Simulation summary

[HSE06 + SOC] perovskite barium hafnium sulfide: intrinsic carrier concentration ni at T = 900 K = 7e+14 cm⁻³
[r2SCAN+rVV10 with HSE06 band edges] cubic lead sulfide (110) on a monoclinic indium tantalate (110) substrate (remark: this method missed its lab check): conduction band offset ΔEc (positive if lower in the substrate) = -1.85 eV
[HSE06] Ca5(AsO4)3(O2) [P63/m, No. 176]: computed band-gap energy = 2.34 eV
[r2SCAN+rVV10] R-3c Al6Ge5(11-20) on R-3m Th3N4(0001): work of interfacial separation = 1.37 J/m², shortest film–substrate distance = 1.82 Å, interfacial dipole = 0.85 eV
[r²SCAN] Sr4RhGe [C2/c, No. 15]: formation enthalpy = -0.38 eV/atom
[r2SCAN+rVV10] Ba2AuBi2 [C2/m, No. 12]: electric field gradient (EFG) Vzz at gold nuclei = 33.8 ×10²¹ V/m², electric field gradient asymmetry η at the gold nucleus = 0.40, Au quadrupolar coupling constant CQ (absolute value) = 447 MHz, position of the highest-frequency peak in the gold NQR spectrum = 229 MHz
[r²SCAN] CaHgTi2O6 [C2/c, No. 15]: Hg quadrupolar coupling constant CQ (absolute value) = 459 MHz, position of the highest-frequency peak in the mercury NQR spectrum = 230 MHz
[r²SCAN] KH2PO4 [Fdd2], at 300 K: κL ∥ b (within one 100 nm grain) = 2.2 W/mK
[HSE06 + SOC] Ag2HgSnSe2S2 [Fmm2, No. 42]: Seebeck coefficient at zero doping and 300 K with 1/τ(E) ∝ DOS(E) = -1001 uV/K, Seebeck coefficient at zero doping and 600 K with 1/τ(E) ∝ DOS(E) = -494 uV/K, Seebeck coefficient at zero doping and 900 K with 1/τ(E) ∝ DOS(E) = -317 uV/K
[r2SCAN+U] Fr2SrV4O12 [P4/mmm, No. 123], T = 300 K: a-axis κph within one 100 nm crystallite = 1.2 W/mK, κL ∥ b (within one 100 nm grain) = 1.2 W/mK, lattice thermal conductivity along the c axis within a single 100 nm grain = 1.3 W/mK
[r2SCAN + SOC] TiPdP [Pnma, No. 62]: Ti orbital moment for magnetization along the a axis = 0.005 μ_B
[r²SCAN] TlAgHgF6 [P42nm, No. 102]: Hg quadrupolar coupling constant CQ (absolute value) = 105 MHz, position of the highest-frequency peak in the mercury NQR spectrum = 52.8 MHz
[r2SCAN+rVV10 shifted to the HSE06 gap] Li2SrNpCl8 [P2/m, No. 10]: direct optical absorption onset E_onset at 10 μm⁻¹ = 5.44 eV
[r²SCAN] GaAl(PO4)2 [C2], at 300 K: phonon frequency below which 50% of the heat is carried = 62 1/cm, phonon frequency below which 90% of the heat is carried = 156 1/cm
[r2SCAN with HSE06 band edges] Ag2HfF6 [P-62m], Ta on Hf's site, in the growth that favours it most (remark: further charges may be stable): E_f(q = +1, EF = E_VBM) = -0.80 eV, E_f(q = 0, EF = E_VBM) = 2.92 eV
[r²SCAN] YMgO [Cmce, No. 64]: daylight transmittance of a 10 nm film = 42 %
[r2SCAN+rVV10] MgHg2Te3 [Cmc21, No. 36]: Te a-axis RMS displacement at 298 K = 0.150 Å, rms vibrational amplitude of Te in the b direction at 298 K = 0.151 Å, rms thermal displacement of Te atoms parallel to c at 298 K = 0.147 Å
[r2SCAN+rVV10] Na2Ce2US6 [C2/m]: μ_0M_s = 0.16 T
[HSE06] zinc-blende gallium arsenide [F-43m, No. 216], Se atom occupying an As lattice site paired with a Ga-on-As antisite defect: (0/1+) level relative to the valence band maximum = 0.21 eV, (0/1+) level's depth below the conduction band minimum = 1.14 eV, (1-/0) level relative to the valence band maximum = 0.48 eV, (1-/0) level's depth below the conduction band minimum = 0.87 eV
[r2SCAN with HSE06 band edges] dysprosium oxyfluoride [R-3m, No. 166], F-on-O antisite defect, growth conditions most conducive to defect formation: E_form (EF at midgap) = -1.52 eV
[r2SCAN+rVV10] ε-molybdenum trioxide: one-dimensional r.m.s. amplitude of vibration of molybdenum atoms at 298 K = 0.069 Å, one-dimensional r.m.s. amplitude of vibration of oxygen atoms at 298 K = 0.098 Å
[HSE06 + SOC] lanthanum copper oxyselenide [P4/nmm, No. 129], electrons as charge carriers: Seebeck coefficient S at T = 900 K and doping concentration 1e+18 cm⁻³ = -644 uV/K, Seebeck coefficient S at T = 900 K and doping concentration 1e+19 cm⁻³ = -446 uV/K, Seebeck coefficient S at T = 900 K and doping concentration 1e+20 cm⁻³ = -259 uV/K, Seebeck coefficient S at T = 900 K and doping concentration 1e+21 cm⁻³ = -138 uV/K
[r²SCAN] CaB5O7F3 [Cmc21, No. 36], T = 600 K: lattice thermal conductivity along the a axis = 2.2 W/mK, lattice contribution to the b-axis thermal conductivity = 1.2 W/mK, κL along c = 2.2 W/mK
[r²SCAN] Pt2AuB2 [I4/mmm, No. 139], Au-197 Mossbauer data: QS(Au) = 1.71 mm/s, electric field gradient (EFG) Vzz at gold nuclei = 16.1 ×10²¹ V/m², electric field gradient asymmetry η at the gold nucleus = 0.00
[r2SCAN+rVV10] Ba6RhN [C2/m, No. 12]: plasma energy = 1.21 eV, Fermi velocity vF (rms) = 2.13 ×10⁵ m/s, product of resistivity and mean free path = 76.6 ×10⁻¹⁶ Ω m², lowest plasma frequency ωp = 0.88 eV, ωp,max = 1.49 eV, ρ0λ along the best axis = 54.2 ×10⁻¹⁶ Ω m²
[r²SCAN] Fe13Si3 [Pm-3m, No. 221]: lowest plasmon excitation energy = 18.55 eV
[r2SCAN+rVV10 shifted to the HSE06 gap] Tl2Ce2PaS6 [C2/m, No. 12]: refractive index (589 nm, nearly ⊥ ab plane) = 2.40, refractive index at 589 nm in a direction 7° from the a axis = 2.69, refractive index for 589 nm light polarised parallel to the b-axis = 2.71
[r²SCAN] Sc3Pt2Zn [P-3m1, No. 164]: electric field gradient (EFG) Vzz at platinum nuclei = 6.92 ×10²¹ V/m², electric field gradient asymmetry η at the platinum nucleus = 0.00
[r²SCAN] Cu3Ga [I4/mmm, No. 139]: wavelength at the reflectance minimum = 430 nm, reflectivity at the dip wavelength = 51 %
[r²SCAN] Mg4IrBi [C2/c, No. 15]: electric field gradient (EFG) Vzz at iridium nuclei = -43.4 ×10²¹ V/m², electric field gradient asymmetry η at the iridium nucleus = 0.08, Ir quadrupolar coupling constant CQ (absolute value) = 856 MHz, position of the highest-frequency peak in the iridium NQR spectrum = 428 MHz
[HSE06 + SOC] BiAsS3 [Pnma, No. 62]: intrinsic carrier concentration ni at T = 600 K = 5.3e+14 cm⁻³
[r2SCAN with HSE06 band edges] orthorhombic lanthanum indate, native In interstitial, growth conditions most conducive to defect formation (remark: further charges may be stable): E_f(q = +2, EF = E_VBM) = 0.18 eV